crystal & space group & system & theory & ionization potential (IP) [eV] \\
\hline
LaLuN$_2$ (110) surface & P4/mmm, No. 123 & 5.0 Å film & PBEsol & 2.00 \\